Computed values

At the PBEsol ΔSCF on r2SCAN+rVV10 geometries level, a surface O atom (bonded to H and 2 La; donating an H bond to O; 0.1 Å above the adsorbate-free surface's top heavy atom) beside the adsorbed product of the step O-Zr(NEtMe)3* + H2O → O-Zr(NEtMe)2(OH)* + HNEtMe (earlier: Zr(NEtMe)4 binds at O-H and loses NEtMe as HNEtMe) on La2O3(0001) (hexagonal, hydroxylated, 10.0 OH/nm²) (adsorbate coverage of 0.83 per nm²) (remark: its lab check passed, but had no case like this; one of several forms of this termination; the surface is metastable, as it has a lower form; the product may have lower forms; a little less sure, as it converged slowly) shows a BE(O 1s) relative to E_vac of the surface prior to adsorption (single-line experimental calibration) of 533.54 eV.
According to r2SCAN with HSE06 band edges, a substitutional bromine impurity at the fluorine site (Br_F) in alpha-aluminium trifluoride (No. 167) (remark: an unsure finite-size correction; the host's gap may be too narrow) has a (2+/1+) level relative to the valence band maximum of 1.82 eV and a (2+/1+) level's depth below the conduction band minimum of 8.69 eV.
At the r2SCAN on HSE06 geometries level, the complex formed by a substitutional niobium impurity at the zirconium site and fluorine at an interstitial site (Nb_Zr–F_i) in monoclinic zirconium(IV) oxide (charge +1, spin 1/2, about C1 symmetry, nucleus: Zr with 7 O at 2.05 to 2.28 Å, 4.27 Å from the atom with the most spin) (remark: a lower, rearranged state exists; the isotropic part lacks core polarization; in a test radical the isotropic part was over 25% off the all-electron value) shows a ⁹¹Zr anisotropic hyperfine coupling constant b (A∥ = a + 2b) of -2.88 MHz.
At the HSE06-D3(BJ)//r2SCAN+rVV10 level, the reaction O-AlH2(NEtMe2)* + H2O → O-AlH(OH)(NEtMe2)* + H2 (co-reactant's ligand exchange; following O-H* + AlH3(NEtMe2) → O-AlH2(NEtMe2)* + H2; the grafted Al is bonded to one O of the surface) on (101) surface of α-cristobalite SiO2 with 4.9 Q³ silanols per nm² (slab area 1.63 nm² per cell) (remark: r2SCAN+rVV10 missed its lab check on barriers) shows a ΔE‡ relative to the adsorbed reactants of 0.65 eV, an energy of the transition state with respect to the infinitely separated reactants of -0.09 eV and a transition-state energy relative to the adsorbed products of 1.41 eV.
According to r2SCAN meta-GGA, an O atom (bonded to 1 In, 1 Ga and 2 Zn; 3.52 Å from the defect) at interstitial H (charge -1; as a hydroxyl; nearest metals Ga at 2.4 Å, Zn at 2.4 Å, In at 2.5 Å, In at 2.8 Å and Ga at 3.3 Å) in amorphous InGaZnO4 (cooled at 3 K/ps) (remark: not checked against measurements; a learned potential made the glass; it may ionize in a larger cell; metals trap two of the electrons, and in HSE06 such forms are almost never as stable as charge +1; includes a lasting rearrangement of the glass; without the cell's charged background, about 0.2 eV higher per unit of positive charge; with the core hole its sign may differ) has an O 1s binding energy shift in the initial-state approximation, relative to the O mean in the pristine film of 0.40 eV and an initial-state contribution to the O 1s binding energy shift, referenced to the same atom with no defect present of 0.05 eV.
At the PBEsol on r2SCAN geometries level, gallium diffusion by exchange with a vacancy in cubic HfN (hafnium(III) nitride) (No. 225) (occupying the N lattice site, associated with a missing N atom) (remark: the same calculation in r2SCAN missed its lab check) shows a diffusion activation energy at constant vacancy concentration of 3.31 eV.
At the r2SCAN+rVV10 level, SiMe4 adsorbed on Si(100)-(2×1), with one NH2 and one H on each dimer, and every NH2 on the same side of the row (molecular adsorption, coverage 0.85 nm⁻²) shows a net QTAIM charge of the adsorbate of 0.00 e and a VL shift upon adsorption of -0.20 eV.
At the harmonic transition-state theory on r2SCAN+rVV10//rev-vdW-DF2 level, the reaction Mo(Cp)* + H* → Mo* + CpH* on Mo/N-terminated β-Mo2N(001) (remark: the same calculation in rev-vdW-DF2 missed its lab check on barriers; a lower minimum lies just before the saddle; only an estimate, as no saddle converged) shows a log₁₀(k1/s⁻¹), forward step, per site with θ = 1 for each adsorbed reactant, T = 200 °C of -5.5, a log₁₀(k1/s⁻¹), forward step, per site with θ = 1 for each adsorbed reactant, T = 300 °C of -2.3 and a log₁₀(k1/s⁻¹), forward step, per site with θ = 1 for each adsorbed reactant, T = 400 °C of -0.1.
At the r2SCAN+rVV10 level, a substitutional bromine impurity at the antimony site (Br_Sb) in tetragonal ordered AlSb0.5As0.5 (No. 115) (ordered phase of the alloy) shows a dNN(Br–Al) at q = 0 of 2.46 Å and an off-center displacement of Br (charge state 0) of 0.96 Å.
At the RPBE level, a 3-atom rhenium cluster adsorbed on θ-TaN(0001) whose next N sites are all filled by NH (minimum-energy configuration found, non-reacted with the surface) (remark: the same calculation in r2SCAN+rVV10 missed its lab check; a much lower form may have been missed; rests on an intact structure that is metastable against reacting with the surface; an idealized termination) shows an energy released per atom when isolated adatoms aggregate into the cluster (positive if exothermic) of 1.51 eV, a dissociation energy for loss of one atom as an isolated adatom of 2.54 eV, a ΔE per atom relative to bulk metal of 3.26 eV and an E_bind per atom, free-atom reference (positive = stable) of 3.79 eV.
According to r2SCAN meta-GGA, Mn diffusion along the Σ7 (111) twist grain boundary in fcc Cu (remark: this method missed its lab check) has an energy of substitutional Mn relative to the lowest-energy Mn configuration there of 0.00 eV and an energy difference between the substitutional Mn–vacancy pair on Cu sites and the most stable state of Mn there of 0.16 eV.
According to HSE06 hybrid DFT, a germanium vacancy close to the Ge(001)/GeO2 interface (0.1 Å into the amorphous GeO2 from interface 2, at a site bonded to 1 Ge + 3 O, Fermi level at the VBM of Ge, against Ge) (remark: one site in one model; the defect moves or rebonds away from this site; not checked against measurements) has a formation energy of the -1 charge state of 2.52 eV and a formation energy of the -2 charge state of 2.94 eV.
According to PBEsol ΔSCF on r2SCAN+rVV10 geometries, an N atom (in C4H12N2Sn; bonded to 2 C and Sn; accepting an H bond from O) of the adsorbed product of the step O-H* + O-Sn(NMe2)3* → (O)2Sn(NMe2)2* + HNMe2 (earlier: Sn(NMe2)4 binds at O-H and loses NMe2 as HNMe2) on hydroxylated rutile SnO2(110), with 4.7 terminal OH and 4.7 bridging OH per nm² (coverage 0.78 per nm²) (remark: not checked against measurements; the product may have lower forms) has a shift in N 1s binding energy from that of N bonded to 2 C and Sn in tetrakis(dimethylamido)tin(IV) vapour of 0.69 eV.
According to rev-vdW-DF2 with spin-orbit coupling, a two-layer PtSSe on HfS2 heterostructure in the AbC BaC stacking, with S-Pt-Se sequence from the bottom in the top layer (atomic planes listed from the bottom, A/B/C for anions, layers strained to share one in-plane unit cell) (remark: not checked against measurements) has an E_VBM relative to the top-surface vacuum level, at k = Γ + 0.28(K − Γ) of -5.508 eV, a proportion of the valence-band-edge state localised in layer 1 from the bottom of 15 %, a proportion of the valence-band-edge state localised in layer 2 from the bottom of 85 %, an E_CBM(M) − E_vac (top side) of -4.847 eV, a layer-projected weight of the conduction band minimum (CBM) on layer 1 from the bottom of 99 % and a layer-projected weight of the conduction band minimum (CBM) on layer 2 from the bottom of 1 %.
At the HSE06 hybrid DFT level, the complex formed by a substitutional fluorine impurity at the carbon site and a carbon vacancy (F_C–V_C) in 4H-carborundum (No. 186) (C(k) and C(k) sites, total magnetization 0 μ_B (q = +3) and 1 μ_B (q = +2), metastable structure at q = +3) (remark: such barriers missed their lab check, and real ones can be far lower) shows a Marcus barrier height for electron trapping at the defect with charge +3 of 1.17 eV, a classical hole-capture energy barrier from the crossing of the configuration-coordinate curves, initial charge +2 of 0.09 eV and a Marcus hole-capture barrier, q = +2 of 0.06 eV.
According to r2SCAN-D4/SMD//B3LYP-D4, the aqueous-phase reaction GeH(SiH3)2-OH + OH⁻ breaking the Ge-O bond (cluster model of SiGe) (associative attack at 1 molar etchant, with 3 more water molecules included explicitly) (remark: this method missed its lab check; the change with temperature is unreliable) has a common logarithm of the transition-state theory (TST) rate per bond per second in 1 molar etchant at 80 °C of 6.5.
According to HSE06 on r2SCAN+rVV10 geometries, polar orthorhombic (Pca21) ZrO2 with Er on 6.25% of the cation sites and compensating vacancies on 1.56% of the O sites ((001) layer under equibiaxial strain of 0%, one Zr30Er2O63 special quasi-random cell, domain-wall-free switching through Pbcm with oxygen displaced across the cation layers) (remark: not checked against measurements) has a polarization reversal barrier of 168.2 meV per formula unit.
According to ωB97M-V/SMD//B3LYP-D4, the intermediate in the aqueous oxidation of the Si-H bond of SiH(SiH3)2-H (a cluster model of silicon) by HO2⁻ (6 further explicit waters, etchant at 1 mol/L, multistep oxidation; at this point: adduct) has a WBI of the Si–H bond to the leaving group of 0.89, a central Si atomic charge (IAO) of 0.37 e, an IAO charge on the leaving H of -0.16 e and a Wiberg bond index of the newly formed Si–O bond of 0.31.
According to r2SCAN meta-GGA, an O vacancy (charge +2) in amorphous oxide of In and Ga in the atomic ratio 1:5 (remark: not checked against measurements; a learned potential made the glass; without the cell's charged background, about 0.2 eV higher per unit of positive charge; with the core hole its sign may differ; some sites aren't minima in HSE06; most sites include a lasting rearrangement of the glass) has an average over 38 defect sites of the mean initial-state O 1s core-level binding-energy shift of O atoms within 4 Å of the defect, relative to the same atoms without the defect of 0.18 eV, a ΔBE(O 1s) (initial state, with defect minus without for the same atoms, mean over O at r ≤ 4 Å from the defect, min over 38 sites) of -0.39 eV and an initial-state chemical shift of the O 1s binding energy (average for neighbouring O atoms up to 4 Å from the defect, relative to their own defect-free values, upper end of the range over 38 sites) of 0.49 eV.
At the r2SCAN+rVV10 level, an unsupported 10-cation-layer slab model of the rutile (P42/mnm) TiO2 (001) surface ((2×2) surface cell of 84 Å², 4 HF adsorbed per side) (remark: not checked against measurements) shows a deviation of the cation interplanar spacing d_1,2 from its bulk value (planes indexed from the surface, averaged over the two film surfaces) of -18.9 %, a deviation of the cation interplanar spacing d_2,3 from its bulk value (planes indexed from the surface, averaged over the two film surfaces) of 17.5 %, a deviation of the cation interplanar spacing d_3,4 from its bulk value (planes indexed from the surface, averaged over the two film surfaces) of -14.6 %, a deviation of the cation interplanar spacing d_4,5 from its bulk value (planes indexed from the surface, averaged over the two film surfaces) of 14.1 % and a deviation of the cation interplanar spacing d_5,6 from its bulk value (planes indexed from the surface, averaged over the two film surfaces) of -13.2 %.
At the HISS level, Ga on As's site near the interface of Al2O3 on cation-terminated In0.5Ga0.5As(001) (2.6 Å into the In0.5Ga0.5As from interface 1, the upper cation-terminated (001) face of In0.5Ga0.5As against Al2O3, at a site bonded to 2 Ga + 2 In) (remark: one site in one model; a metastable level in HSE06; includes a wider rearrangement of the stack; not converged with the cell's size; its depth differs with its charge; the same calculation in HSE06 missed its lab check) shows a defect transition level (+2/+1) above EV of In0.5Ga0.5As of 0.78 eV.
According to HISS, a substitutional platinum impurity at the titanium site (Pt_Ti) in tetragonal strontium titanium trioxide (No. 140) (spin-polarized, total moment 0 μB at charge state 0 and 1 μB at charge state -1) (remark: depends on the cell's size; may include a distortion of the host itself) has a ΔQ (0/-1) of 3.31 amu^½ Å and a maximum atomic displacement between charge states 0 and -1 of 0.28 Å.
At the PBEsol on r2SCAN geometries level, a substitutional gold impurity at the titanium site (Au_Ti) in hexagonal TiB2 (titanium diboride) (No. 191) (remark: not checked against measurements; may not be converged with the cell's size) shows a defect formation energy of dissolved Au, chemical potentials fixed by bulk Au and bulk Ti of 7.50 eV.
At the r2SCAN molecular dynamics level, the recoil ejection of AlCl from the surface of initially clean α-Al2O3(0001) after substitution of O by 2 Cl (2.9 nm⁻²) (kick along the outward normal to the group fragment of 1 Al and 1 Cl as a whole with ligands that it shared with its neighbours, which has 3 Al-O and 1 Cl-Al bonds to the surface and whose Al lies 2.31 Å below the highest atom, 1.37 nm² cell at 0 K, one trajectory after a recoil of 22.56 eV) shows a ΔE_pot at 6.5 fs of 1.98 eV, a ΔE_pot at 13.23 fs of 5.37 eV, a ΔE_pot at 20.39 fs of 8.44 eV, a ΔE_pot at 29.53 fs of 11.37 eV, a ΔE_pot at 39.61 fs of 12.95 eV and a ΔE_pot at 50.59 fs of 13.80 eV.